Crystal  Symmetry  Method  Mixing enthalpy with respect to Pmc21 LaInSe₂ and Pmc21 LaAlSe₂ [meV/atom]
La4AlIn3Se8  Cm  GGA-PBEsol  2.295